Simulation summary

According to r2SCAN meta-GGA, Mg3Cd2Be2ZnS8 (P2) has a calculated band gap of 3.2 eV.
According to PBEsol+D3, an ultrathin sheet of BiSb3Se2Te4 (Pm) (1 layer) has a CBM depth below vacuum of 4.3 eV.